Relaxed structures from a DFT study of these cases:
- a 2-atom Sn cluster on bare NiAl(110)
- a single Sn adatom on bare NiAl(110)
- a 3-atom Sn cluster on bare NiAl(110)
- a 4-atom Sn cluster on bare NiAl(110)

They can include metastable forms and reference structures, such as a clean host or a free molecule. Learned potentials proposed many of the starting structures, and made any amorphous part.

A slab (Al32Ni32Sn), relaxed in r2SCAN+rVV10 with the first 32 atoms held:
65
Lattice="11.4299 0 0 -5.7149 8.0822 0 0 0 24.6" pbc="T T F"
Al 1.429 0 2
Al 4.286 0 2
Al 7.144 0 2
Al 10.001 0 2
Ni 0 2.021 2
Ni 2.858 2.021 2
Ni 5.715 2.021 2
Ni 8.572 2.021 2
Al -1.429 4.041 2
Al 1.429 4.041 2
Al 4.286 4.041 2
Al 7.144 4.041 2
Ni -2.858 6.062 2
Ni 0 6.062 2
Ni 2.858 6.062 2
Ni 5.715 6.062 2
Ni 0 0 4.021
Ni 2.858 0 4.021
Ni 5.715 0 4.021
Ni 8.572 0 4.021
Al -1.429 2.021 4.021
Al 1.429 2.021 4.021
Al 4.286 2.021 4.021
Al 7.144 2.021 4.021
Ni -2.858 4.041 4.021
Ni 0 4.041 4.021
Ni 2.858 4.041 4.021
Ni 5.715 4.041 4.021
Al -4.286 6.062 4.021
Al -1.429 6.062 4.021
Al 1.429 6.062 4.021
Al 4.286 6.062 4.021
Al 1.437 0.001 6.046
Al 7.136 0 6.046
Al 10.001 0 6.045
Ni 0.006 2.014 6.018
Ni 2.861 2.021 6.009
Ni 5.711 2.021 6.011
Ni 8.567 2.014 6.016
Al -1.429 4.034 6.035
Al 1.429 4.041 6.029
Al 4.286 4.049 6.035
Al 7.144 4.042 6.03
Ni -2.853 6.062 6.011
Ni -0.003 6.062 6.009
Ni 2.851 6.069 6.018
Ni 5.72 6.069 6.016
Al 4.286 0 6.062
Ni 0.005 0 7.95
Ni 8.567 0.001 7.95
Ni 0.016 4.017 7.932
Ni 8.556 4.019 7.935
Ni 2.841 4.066 7.932
Ni 5.732 4.064 7.935
Ni 2.859 0.002 8.02
Ni -0.001 8.081 8.02
Al 1.448 2.023 8.144
Al 7.126 2.02 8.14
Al 10.002 2.013 8.133
Al 4.283 2.089 8.105
Al -1.426 5.993 8.105
Al -4.269 6.063 8.14
Al 1.41 6.06 8.144
Al 4.285 6.07 8.134
Sn 4.287 0 10.178

A slab (Al32Ni32Sn), relaxed in RPBE with the first 32 atoms held:
65
Lattice="11.4299 0 0 -5.7149 8.0822 0 0 0 24.6" pbc="T T F"
Al 1.429 0 2
Al 4.286 0 2
Al 7.144 0 2
Al 10.001 0 2
Ni 0 2.021 2
Ni 2.858 2.021 2
Ni 5.715 2.021 2
Ni 8.572 2.021 2
Al -1.429 4.041 2
Al 1.429 4.041 2
Al 4.286 4.041 2
Al 7.144 4.041 2
Ni -2.858 6.062 2
Ni 0 6.062 2
Ni 2.858 6.062 2
Ni 5.715 6.062 2
Ni 0 0 4.021
Ni 2.858 0 4.021
Ni 5.715 0 4.021
Ni 8.572 0 4.021
Al -1.429 2.021 4.021
Al 1.429 2.021 4.021
Al 4.286 2.021 4.021
Al 7.144 2.021 4.021
Ni -2.858 4.041 4.021
Ni 0 4.041 4.021
Ni 2.858 4.041 4.021
Ni 5.715 4.041 4.021
Al -4.286 6.062 4.021
Al -1.429 6.062 4.021
Al 1.429 6.062 4.021
Al 4.286 6.062 4.021
Al 1.439 0 6.13
Al 4.286 0 6.147
Al 7.134 0 6.13
Al 10.001 0 6.129
Ni 0.006 2.013 6.08
Ni 2.862 2.021 6.072
Ni 5.711 2.021 6.073
Ni 8.566 2.012 6.079
Al -1.429 4.033 6.114
Al 1.429 4.041 6.109
Al 7.144 4.042 6.11
Al 4.286 4.05 6.114
Ni -2.853 6.062 6.073
Ni -0.004 6.062 6.072
Ni 2.851 6.07 6.08
Ni 5.721 6.071 6.079
Ni 0.007 0 8.108
Ni 8.565 0.001 8.108
Ni 0.015 4.017 8.086
Ni 8.557 4.017 8.086
Ni 2.843 4.066 8.086
Ni 5.73 4.066 8.086
Ni 2.861 0.001 8.187
Ni 5.712 0 8.187
Al 4.285 2.086 8.249
Al -1.428 5.997 8.249
Al 1.447 2.022 8.292
Al 7.126 2.021 8.292
Al 10.001 2.011 8.283
Al -4.268 6.062 8.292
Al 1.41 6.061 8.293
Al 4.286 6.072 8.283
Sn 4.287 0 10.41

A slab (Al32Ni32Sn2), relaxed in r2SCAN+rVV10 with the first 32 atoms held:
66
Lattice="11.4299 0 0 -5.7149 8.0822 0 0 0 24.6" pbc="T T F"
Al 1.429 0 2
Al 4.286 0 2
Al 7.144 0 2
Al 10.001 0 2
Ni 0 2.021 2
Ni 2.858 2.021 2
Ni 5.715 2.021 2
Ni 8.572 2.021 2
Al -1.429 4.041 2
Al 1.429 4.041 2
Al 4.286 4.041 2
Al 7.144 4.041 2
Ni -2.858 6.062 2
Ni 0 6.062 2
Ni 2.858 6.062 2
Ni 5.715 6.062 2
Ni 0 0 4.021
Ni 2.858 0 4.021
Ni 5.715 0 4.021
Ni 8.572 0 4.021
Al -1.429 2.021 4.021
Al 1.429 2.021 4.021
Al 4.286 2.021 4.021
Al 7.144 2.021 4.021
Ni -2.858 4.041 4.021
Ni 0 4.041 4.021
Ni 2.858 4.041 4.021
Ni 5.715 4.041 4.021
Al -4.286 6.062 4.021
Al -1.429 6.062 4.021
Al 1.429 6.062 4.021
Al 4.286 6.062 4.021
Al 10.001 0.007 6.046
Ni 0.004 2.021 6.033
Ni 2.847 2.02 5.991
Ni 5.726 2.022 5.991
Ni 8.568 2.021 6.034
Al -1.428 4.035 6.046
Al 1.434 4.043 6.039
Al 7.139 4.043 6.039
Al 4.286 4.051 6.039
Ni -2.856 6.058 6.027
Ni 0.001 6.057 6.029
Ni 2.856 6.066 6.03
Ni 5.714 6.066 6.026
Al -4.282 8.081 6.039
Al -1.428 8.072 6.039
Al 1.424 8.081 6.038
Ni 0.013 0.022 7.952
Ni 8.559 0.022 7.951
Al 4.286 2.021 7.967
Ni 0.013 4.02 7.951
Ni 8.558 4.019 7.952
Ni 2.859 4.086 7.989
Ni 5.714 4.087 7.99
Ni -2.856 8.037 7.99
Ni 0 8.038 7.989
Al 1.478 2.022 8.147
Al 7.094 2.019 8.148
Al -4.286 6.062 8.149
Al -1.429 2.021 8.152
Al -1.427 6.005 8.15
Al 1.429 6.061 8.154
Al 4.284 6.119 8.15
Sn 4.294 0.329 10.186
Sn 4.286 3.713 10.186

A slab (Al32Ni32Sn2), relaxed in r2SCAN+rVV10 with the first 32 atoms held:
66
Lattice="11.4299 0 0 -5.7149 8.0822 0 0 0 24.6" pbc="T T F"
Al 1.429 0 2
Al 4.286 0 2
Al 7.144 0 2
Al 10.001 0 2
Ni 0 2.021 2
Ni 2.858 2.021 2
Ni 5.715 2.021 2
Ni 8.572 2.021 2
Al -1.429 4.041 2
Al 1.429 4.041 2
Al 4.286 4.041 2
Al 7.144 4.041 2
Ni -2.858 6.062 2
Ni 0 6.062 2
Ni 2.858 6.062 2
Ni 5.715 6.062 2
Ni 0 0 4.021
Ni 2.858 0 4.021
Ni 5.715 0 4.021
Ni 8.572 0 4.021
Al -1.429 2.021 4.021
Al 1.429 2.021 4.021
Al 4.286 2.021 4.021
Al 7.144 2.021 4.021
Ni -2.858 4.041 4.021
Ni 0 4.041 4.021
Ni 2.858 4.041 4.021
Ni 5.715 4.041 4.021
Al -4.286 6.062 4.021
Al -1.429 6.062 4.021
Al 1.429 6.062 4.021
Al 4.286 6.062 4.021
Al 1.436 0 6.044
Al 9.994 0 6.044
Ni 0 2.011 6.015
Ni 2.861 2.014 6.012
Ni 5.715 2.016 6.015
Ni 8.57 2.014 6.013
Al -1.429 4.038 6.022
Al 1.429 4.038 6.023
Al 4.286 4.045 6.023
Al 7.144 4.045 6.023
Ni -2.855 6.069 6.012
Ni 0 6.066 6.015
Ni 2.855 6.068 6.012
Ni 5.715 6.072 6.015
Al 4.29 0 6.067
Al 7.14 0 6.067
Ni 0 0 7.939
Ni -2.857 4.041 7.917
Ni -0.001 4.01 7.925
Ni 2.858 4.041 7.918
Ni 5.716 4.073 7.925
Ni 2.847 0 8.029
Ni 8.583 0 8.029
Ni 5.715 0 8.055
Al 1.436 2.022 8.129
Al 9.994 2.022 8.129
Al 4.291 2.078 8.104
Al 7.139 2.077 8.104
Al -1.424 6.006 8.104
Al 1.424 6.005 8.104
Al -4.279 6.061 8.129
Al 4.279 6.061 8.129
Sn 4.155 0.001 10.235
Sn 7.275 0 10.235

A slab (Al32Ni32Sn2), relaxed in r2SCAN+rVV10 with the first 32 atoms held:
66
Lattice="11.4299 0 0 -5.7149 8.0822 0 0 0 24.6" pbc="T T F"
Al 1.429 0 2
Al 4.286 0 2
Al 7.144 0 2
Al 10.001 0 2
Ni 0 2.021 2
Ni 2.858 2.021 2
Ni 5.715 2.021 2
Ni 8.572 2.021 2
Al -1.429 4.041 2
Al 1.429 4.041 2
Al 4.286 4.041 2
Al 7.144 4.041 2
Ni -2.858 6.062 2
Ni 0 6.062 2
Ni 2.858 6.062 2
Ni 5.715 6.062 2
Ni 0 0 4.021
Ni 2.858 0 4.021
Ni 5.715 0 4.021
Ni 8.572 0 4.021
Al -1.429 2.021 4.021
Al 1.429 2.021 4.021
Al 4.286 2.021 4.021
Al 7.144 2.021 4.021
Ni -2.858 4.041 4.021
Ni 0 4.041 4.021
Ni 2.858 4.041 4.021
Ni 5.715 4.041 4.021
Al -4.286 6.062 4.021
Al -1.429 6.062 4.021
Al 1.429 6.062 4.021
Al 4.286 6.062 4.021
Al 7.143 0.009 6.045
Al 10.007 -0.001 6.039
Ni -0.008 2.021 5.986
Ni 2.867 2.02 5.986
Ni 5.707 2.021 6.029
Ni 8.578 2.021 6.029
Al -1.423 4.042 6.039
Al 4.281 4.043 6.037
Al 7.143 4.033 6.046
Al 1.429 4.051 6.036
Ni -2.857 6.054 6.022
Ni 0.001 6.068 6.021
Ni 2.858 6.069 6.021
Ni 5.714 6.055 6.022
Al -4.286 8.072 6.037
Al -1.434 8.08 6.037
Ni 5.7 0.024 7.947
Ni 8.586 0.025 7.946
Ni 5.697 4.018 7.947
Ni 8.586 4.018 7.946
Al 1.427 2.02 7.966
Ni 0.009 4.088 7.985
Ni 2.854 4.09 7.983
Ni -2.86 8.035 7.983
Ni 5.721 8.036 7.985
Al -1.379 2.021 8.136
Al 4.234 2.021 8.139
Al 7.143 2.021 8.144
Al 7.143 5.999 8.143
Al -1.429 6.061 8.144
Al 1.429 6.126 8.143
Al 4.286 6.064 8.144
Sn 1.438 0.324 10.18
Sn 1.442 3.723 10.181

A slab (Al32Ni32Sn2), relaxed in RPBE with the first 32 atoms held:
66
Lattice="11.4299 0 0 -5.7149 8.0822 0 0 0 24.6" pbc="T T F"
Al 1.429 0 2
Al 4.286 0 2
Al 7.144 0 2
Al 10.001 0 2
Ni 0 2.021 2
Ni 2.858 2.021 2
Ni 5.715 2.021 2
Ni 8.572 2.021 2
Al -1.429 4.041 2
Al 1.429 4.041 2
Al 4.286 4.041 2
Al 7.144 4.041 2
Ni -2.858 6.062 2
Ni 0 6.062 2
Ni 2.858 6.062 2
Ni 5.715 6.062 2
Ni 0 0 4.021
Ni 2.858 0 4.021
Ni 5.715 0 4.021
Ni 8.572 0 4.021
Al -1.429 2.021 4.021
Al 1.429 2.021 4.021
Al 4.286 2.021 4.021
Al 7.144 2.021 4.021
Ni -2.858 4.041 4.021
Ni 0 4.041 4.021
Ni 2.858 4.041 4.021
Ni 5.715 4.041 4.021
Al -4.286 6.062 4.021
Al -1.429 6.062 4.021
Al 1.429 6.062 4.021
Al 4.286 6.062 4.021
Al 7.144 0.009 6.128
Ni -0.006 2.021 6.054
Ni 2.864 2.021 6.055
Ni 5.708 2.021 6.094
Ni 8.579 2.021 6.094
Al -1.423 4.043 6.12
Al 4.281 4.043 6.119
Al 7.143 4.033 6.128
Al 1.429 4.051 6.118
Ni -2.858 6.056 6.089
Ni 0.001 6.067 6.089
Ni 2.857 6.067 6.089
Ni 5.715 6.056 6.089
Al -4.286 8.073 6.118
Al -1.434 8.081 6.119
Al 4.292 8.081 6.12
Ni 5.698 0.025 8.103
Ni 8.588 0.025 8.102
Al 1.428 2.021 8.117
Ni -2.841 4.016 8.102
Ni 5.697 4.017 8.103
Ni 0.006 4.087 8.142
Ni 2.854 4.088 8.141
Ni -2.86 8.036 8.141
Ni 5.72 8.037 8.142
Al -1.379 2.021 8.295
Al 4.236 2.021 8.297
Al 7.143 2.021 8.299
Al 7.143 5.998 8.296
Al -1.429 6.061 8.299
Al 1.429 6.125 8.296
Al 4.286 6.063 8.299
Sn 1.434 0.315 10.409
Sn 1.436 3.728 10.409

A slab (Al32Ni32Sn3), relaxed in r2SCAN+rVV10 with the first 32 atoms held:
67
Lattice="11.4299 0 0 -5.7149 8.0822 0 0 0 24.6" pbc="T T F"
Al 1.429 0 2
Al 4.286 0 2
Al 7.144 0 2
Al 10.001 0 2
Ni 0 2.021 2
Ni 2.858 2.021 2
Ni 5.715 2.021 2
Ni 8.572 2.021 2
Al -1.429 4.041 2
Al 1.429 4.041 2
Al 4.286 4.041 2
Al 7.144 4.041 2
Ni -2.858 6.062 2
Ni 0 6.062 2
Ni 2.858 6.062 2
Ni 5.715 6.062 2
Ni 0 0 4.021
Ni 2.858 0 4.021
Ni 5.715 0 4.021
Ni 8.572 0 4.021
Al -1.429 2.021 4.021
Al 1.429 2.021 4.021
Al 4.286 2.021 4.021
Al 7.144 2.021 4.021
Ni -2.858 4.041 4.021
Ni 0 4.041 4.021
Ni 2.858 4.041 4.021
Ni 5.715 4.041 4.021
Al -4.286 6.062 4.021
Al -1.429 6.062 4.021
Al 1.429 6.062 4.021
Al 4.286 6.062 4.021
Al 1.438 0.006 6.047
Ni 0.002 2.015 6.027
Ni 2.86 2.022 6.025
Ni 5.699 2.014 5.994
Ni 8.582 2.015 5.995
Al -1.431 4.039 6.03
Al 1.429 4.036 6.033
Al 4.29 4.045 6.032
Al 7.142 4.045 6.024
Ni -2.857 6.066 6.022
Ni -0.002 6.061 6.026
Ni 2.855 6.063 6.026
Ni 5.72 6.067 6.027
Al 1.424 8.074 6.044
Al 4.281 8.08 6.038
Al -1.428 8.081 6.06
Ni -0.007 0.023 7.937
Ni 0.003 4.008 7.939
Ni 2.856 4.046 7.934
Ni 2.864 0.029 8.035
Al 7.136 2.012 7.972
Ni 5.733 4.104 7.98
Ni 8.553 4.063 7.962
Ni 0 8.036 8.025
Ni 2.859 8.034 7.999
Al 1.437 2.031 8.144
Al 9.964 2.02 8.126
Al 4.319 2.085 8.108
Al -1.432 6.002 8.113
Al 1.422 6.01 8.145
Al -4.276 6.117 8.139
Al 4.293 6.068 8.136
Sn 7.129 3.727 10.182
Sn -1.527 8.062 10.229
Sn 7.287 0.378 10.251

A slab (Al32Ni32Sn3), relaxed in r2SCAN+rVV10 with the first 32 atoms held:
67
Lattice="11.4299 0 0 -5.7149 8.0822 0 0 0 24.6" pbc="T T F"
Al 1.429 0 2
Al 4.286 0 2
Al 7.144 0 2
Al 10.001 0 2
Ni 0 2.021 2
Ni 2.858 2.021 2
Ni 5.715 2.021 2
Ni 8.572 2.021 2
Al -1.429 4.041 2
Al 1.429 4.041 2
Al 4.286 4.041 2
Al 7.144 4.041 2
Ni -2.858 6.062 2
Ni 0 6.062 2
Ni 2.858 6.062 2
Ni 5.715 6.062 2
Ni 0 0 4.021
Ni 2.858 0 4.021
Ni 5.715 0 4.021
Ni 8.572 0 4.021
Al -1.429 2.021 4.021
Al 1.429 2.021 4.021
Al 4.286 2.021 4.021
Al 7.144 2.021 4.021
Ni -2.858 4.041 4.021
Ni 0 4.041 4.021
Ni 2.858 4.041 4.021
Ni 5.715 4.041 4.021
Al -4.286 6.062 4.021
Al -1.429 6.062 4.021
Al 1.429 6.062 4.021
Al 4.286 6.062 4.021
Ni -0.009 2.027 6.018
Ni 2.858 2.02 6.018
Ni 5.725 2.026 6.018
Ni 8.572 2.017 6.02
Al -1.433 4.041 6.029
Al 1.427 4.044 6.031
Al 4.289 4.045 6.031
Al 7.147 4.041 6.03
Ni 2.857 6.045 6.032
Ni -2.856 6.053 6.015
Ni -0.008 6.068 6.026
Ni 5.722 6.069 6.024
Al 1.429 8.08 6.034
Al 4.287 8.08 6.034
Al -4.281 8.081 6.058
Al -1.433 8.08 6.056
Ni 8.573 0.007 7.936
Ni 8.57 4.021 7.944
Ni -0.024 4.054 7.929
Ni 5.739 4.055 7.934
Al 1.398 2.046 8.048
Al 4.316 2.045 8.049
Ni 2.86 4.089 7.992
Ni -2.855 8.048 8.029
Ni 0.028 8.063 8.001
Ni 5.687 8.063 8.001
Al 7.148 2.019 8.14
Al 9.998 2.019 8.139
Al -1.437 6.026 8.141
Al 7.153 6.027 8.144
Al 1.429 6.073 8.127
Al 4.286 6.074 8.129
Sn 1.272 0.183 10.248
Sn 4.449 0.191 10.251
Sn 2.86 2.983 10.354

A slab (Al32Ni32Sn3), relaxed in r2SCAN+rVV10 with the first 32 atoms held:
67
Lattice="11.4299 0 0 -5.7149 8.0822 0 0 0 24.6" pbc="T T F"
Al 1.429 0 2
Al 4.286 0 2
Al 7.144 0 2
Al 10.001 0 2
Ni 0 2.021 2
Ni 2.858 2.021 2
Ni 5.715 2.021 2
Ni 8.572 2.021 2
Al -1.429 4.041 2
Al 1.429 4.041 2
Al 4.286 4.041 2
Al 7.144 4.041 2
Ni -2.858 6.062 2
Ni 0 6.062 2
Ni 2.858 6.062 2
Ni 5.715 6.062 2
Ni 0 0 4.021
Ni 2.858 0 4.021
Ni 5.715 0 4.021
Ni 8.572 0 4.021
Al -1.429 2.021 4.021
Al 1.429 2.021 4.021
Al 4.286 2.021 4.021
Al 7.144 2.021 4.021
Ni -2.858 4.041 4.021
Ni 0 4.041 4.021
Ni 2.858 4.041 4.021
Ni 5.715 4.041 4.021
Al -4.286 6.062 4.021
Al -1.429 6.062 4.021
Al 1.429 6.062 4.021
Al 4.286 6.062 4.021
Ni 0.01 2.021 6.014
Ni 2.852 2.021 6.008
Ni 5.697 2.021 6.029
Ni 8.602 2.021 5.998
Al -1.42 4.049 6.023
Al 1.417 4.048 6.011
Ni 5.71 6.044 6.026
Ni -2.855 6.073 6.034
Ni -0.005 6.08 6.025
Ni 2.86 6.051 6.034
Al -4.298 8.076 6.011
Al 4.295 8.075 6.023
Al 4.294 0.002 6.063
Al 7.135 0.003 6.051
Al 4.294 4.04 6.063
Al 7.135 4.039 6.051
Ni 0.008 0.009 7.932
Ni 8.618 0.002 7.925
Ni -2.812 4.04 7.926
Ni 0.008 4.034 7.932
Al 7.214 2.021 8.007
Ni 2.789 4.08 7.958
Ni -2.926 8.044 7.958
Ni 5.714 0.024 8.07
Al -1.397 2.021 8.133
Al 1.445 2.021 8.134
Al 4.23 2.021 8.097
Ni 5.713 4.019 8.071
Al -1.409 6.018 8.128
Al 7.132 6.033 8.119
Al 1.417 6.092 8.121
Al 4.306 6.106 8.128
Sn 3.934 4.089 10.216
Sn -1.779 8.036 10.215
Sn 6.04 2.023 10.486

A slab (Al32Ni32Sn3), relaxed in r2SCAN+rVV10 with the first 32 atoms held:
67
Lattice="11.4299 0 0 -5.7149 8.0822 0 0 0 24.6" pbc="T T F"
Al 1.429 0 2
Al 4.286 0 2
Al 7.144 0 2
Al 10.001 0 2
Ni 0 2.021 2
Ni 2.858 2.021 2
Ni 5.715 2.021 2
Ni 8.572 2.021 2
Al -1.429 4.041 2
Al 1.429 4.041 2
Al 4.286 4.041 2
Al 7.144 4.041 2
Ni -2.858 6.062 2
Ni 0 6.062 2
Ni 2.858 6.062 2
Ni 5.715 6.062 2
Ni 0 0 4.021
Ni 2.858 0 4.021
Ni 5.715 0 4.021
Ni 8.572 0 4.021
Al -1.429 2.021 4.021
Al 1.429 2.021 4.021
Al 4.286 2.021 4.021
Al 7.144 2.021 4.021
Ni -2.858 4.041 4.021
Ni 0 4.041 4.021
Ni 2.858 4.041 4.021
Ni 5.715 4.041 4.021
Al -4.286 6.062 4.021
Al -1.429 6.062 4.021
Al 1.429 6.062 4.021
Al 4.286 6.062 4.021
Al 4.295 0.007 6.023
Al 7.13 0.007 6.009
Ni -0.003 2.001 6.028
Ni 2.861 2.032 6.035
Ni 5.708 2.038 6.025
Ni 8.573 2.009 6.035
Al -1.418 4.033 6.022
Al 1.418 4.035 6.011
Al 7.135 4.044 6.05
Ni -2.826 6.061 5.998
Ni 0.009 6.061 6.014
Ni 2.85 6.063 6.007
Ni 5.696 6.062 6.032
Al 4.293 4.044 6.062
Al -4.294 8.079 6.052
Al 4.294 8.081 6.063
Ni -2.81 4.042 7.923
Ni 0.012 4.049 7.933
Ni -2.81 8.08 7.926
Ni 0.009 8.075 7.932
Ni 8.499 0.037 7.956
Ni 2.791 4.004 7.961
Al -4.214 6.059 8.008
Al 1.42 1.991 8.12
Al 4.307 1.976 8.131
Al -1.409 2.066 8.128
Al 7.132 2.053 8.117
Ni 5.709 4.066 8.067
Al -1.397 6.061 8.134
Al 1.444 6.061 8.135
Al 4.227 6.066 8.096
Ni 5.714 8.06 8.072
Sn 9.631 0.064 10.216
Sn 3.947 3.995 10.216
Sn 6.033 6.095 10.483

A slab (Al32Ni32Sn3, net moment 0.1 μB), relaxed in r2SCAN+rVV10 with the first 32 atoms held:
67
Lattice="11.4299 0 0 -5.7149 8.0822 0 0 0 24.6" pbc="T T F"
Al 1.429 0 2
Al 4.286 0 2
Al 7.144 0 2
Al 10.001 0 2
Ni 0 2.021 2
Ni 2.858 2.021 2
Ni 5.715 2.021 2
Ni 8.572 2.021 2
Al -1.429 4.041 2
Al 1.429 4.041 2
Al 4.286 4.041 2
Al 7.144 4.041 2
Ni -2.858 6.062 2
Ni 0 6.062 2
Ni 2.858 6.062 2
Ni 5.715 6.062 2
Ni 0 0 4.021
Ni 2.858 0 4.021
Ni 5.715 0 4.021
Ni 8.572 0 4.021
Al -1.429 2.021 4.021
Al 1.429 2.021 4.021
Al 4.286 2.021 4.021
Al 7.144 2.021 4.021
Ni -2.858 4.041 4.021
Ni 0 4.041 4.021
Ni 2.858 4.041 4.021
Ni 5.715 4.041 4.021
Al -4.286 6.062 4.021
Al -1.429 6.062 4.021
Al 1.429 6.062 4.021
Al 4.286 6.062 4.021
Al 7.142 0.003 6.019
Al 10.001 0.003 6.021
Ni 0.001 2.029 6.032
Ni 2.859 2.034 6.036
Ni 5.713 2.029 6.033
Ni 8.572 2.021 6.009
Al -1.428 4.042 6.043
Al 7.143 4.041 6.043
Ni 2.856 6.049 6.036
Ni -2.857 6.062 6.01
Ni 0.002 6.054 6.033
Ni 5.714 6.054 6.032
Al -4.287 8.08 6.02
Al -1.427 8.08 6.019
Al 1.42 4.041 6.05
Al 4.295 4.042 6.05
Ni 0 0 7.923
Ni 5.715 0 7.919
Ni 8.573 0.031 7.924
Ni -2.857 4.042 7.944
Ni -2.858 8.053 7.924
Ni -0.039 4.037 8.02
Ni 2.857 4.042 7.99
Ni 5.754 4.045 8.02
Al 1.435 1.958 8.116
Al 4.282 1.957 8.118
Al 7.149 2.014 8.133
Al 9.992 2.014 8.134
Al -4.277 6.069 8.134
Al -1.434 6.069 8.133
Al 1.433 6.126 8.118
Al 4.28 6.125 8.117
Sn 1.238 4.04 10.16
Sn 4.477 4.043 10.16
Sn 2.857 4.033 12.457

A slab (Al32Ni32Sn3), relaxed in RPBE with the first 32 atoms held:
67
Lattice="11.4299 0 0 -5.7149 8.0822 0 0 0 24.6" pbc="T T F"
Al 1.429 0 2
Al 4.286 0 2
Al 7.144 0 2
Al 10.001 0 2
Ni 0 2.021 2
Ni 2.858 2.021 2
Ni 5.715 2.021 2
Ni 8.572 2.021 2
Al -1.429 4.041 2
Al 1.429 4.041 2
Al 4.286 4.041 2
Al 7.144 4.041 2
Ni -2.858 6.062 2
Ni 0 6.062 2
Ni 2.858 6.062 2
Ni 5.715 6.062 2
Ni 0 0 4.021
Ni 2.858 0 4.021
Ni 5.715 0 4.021
Ni 8.572 0 4.021
Al -1.429 2.021 4.021
Al 1.429 2.021 4.021
Al 4.286 2.021 4.021
Al 7.144 2.021 4.021
Ni -2.858 4.041 4.021
Ni 0 4.041 4.021
Ni 2.858 4.041 4.021
Ni 5.715 4.041 4.021
Al -4.286 6.062 4.021
Al -1.429 6.062 4.021
Al 1.429 6.062 4.021
Al 4.286 6.062 4.021
Al 1.439 0.005 6.128
Ni 0.002 2.015 6.092
Ni 2.861 2.021 6.09
Ni 5.702 2.014 6.068
Ni 8.578 2.014 6.065
Al -1.431 4.038 6.108
Al 1.429 4.036 6.112
Al 4.289 4.045 6.109
Al 7.143 4.043 6.103
Ni -2.857 6.064 6.09
Ni -0.002 6.061 6.097
Ni 2.855 6.064 6.093
Ni 5.72 6.064 6.096
Al -1.426 8.08 6.144
Al 1.421 8.074 6.129
Al 4.282 8.08 6.116
Ni -0.007 0.023 8.089
Al 7.136 2.009 8.125
Ni 0.001 4.006 8.09
Ni 2.858 4.045 8.085
Ni 5.728 4.101 8.128
Ni 8.556 4.059 8.11
Ni 2.863 8.034 8.148
Ni 2.865 0.031 8.191
Ni -0.004 8.036 8.198
Al 1.437 2.03 8.297
Al 9.965 2.019 8.281
Al 4.319 2.078 8.261
Al -1.434 6.007 8.259
Al 1.422 6.012 8.3
Al -4.275 6.115 8.293
Al 4.293 6.067 8.289
Sn 7.118 3.738 10.41
Sn 7.329 0.372 10.488
Sn -1.567 8.058 10.471

A slab (Al32Ni32Sn3), relaxed in RPBE with the first 32 atoms held:
67
Lattice="11.4299 0 0 -5.7149 8.0822 0 0 0 24.6" pbc="T T F"
Al 1.429 0 2
Al 4.286 0 2
Al 7.144 0 2
Al 10.001 0 2
Ni 0 2.021 2
Ni 2.858 2.021 2
Ni 5.715 2.021 2
Ni 8.572 2.021 2
Al -1.429 4.041 2
Al 1.429 4.041 2
Al 4.286 4.041 2
Al 7.144 4.041 2
Ni -2.858 6.062 2
Ni 0 6.062 2
Ni 2.858 6.062 2
Ni 5.715 6.062 2
Ni 0 0 4.021
Ni 2.858 0 4.021
Ni 5.715 0 4.021
Ni 8.572 0 4.021
Al -1.429 2.021 4.021
Al 1.429 2.021 4.021
Al 4.286 2.021 4.021
Al 7.144 2.021 4.021
Ni -2.858 4.041 4.021
Ni 0 4.041 4.021
Ni 2.858 4.041 4.021
Ni 5.715 4.041 4.021
Al -4.286 6.062 4.021
Al -1.429 6.062 4.021
Al 1.429 6.062 4.021
Al 4.286 6.062 4.021
Al 7.142 0.002 6.097
Al 10.002 0.002 6.097
Ni 0.001 2.029 6.096
Ni 2.858 2.035 6.103
Ni 5.713 2.029 6.097
Ni 8.572 2.021 6.072
Al -1.427 4.042 6.126
Al 1.421 4.041 6.131
Al 4.294 4.042 6.131
Al 7.142 4.041 6.126
Ni 2.857 6.048 6.103
Ni -2.857 6.062 6.072
Ni 0.002 6.054 6.097
Ni 5.714 6.054 6.097
Al -4.287 8.081 6.097
Al -1.427 8.081 6.097
Ni 0 0 8.067
Ni 5.715 0 8.067
Ni 8.573 0.03 8.072
Ni -2.857 4.042 8.096
Ni -2.858 8.053 8.072
Ni -0.034 4.04 8.183
Ni 2.857 4.042 8.153
Ni 5.748 4.043 8.183
Al 1.433 1.962 8.263
Al 4.282 1.962 8.264
Al 7.148 2.014 8.281
Al 9.996 2.014 8.281
Al -4.281 6.069 8.281
Al -1.433 6.069 8.281
Al 1.433 6.121 8.264
Al 4.282 6.121 8.264
Sn 1.21 4.042 10.4
Sn 4.505 4.042 10.401
Sn 2.857 4.036 12.749
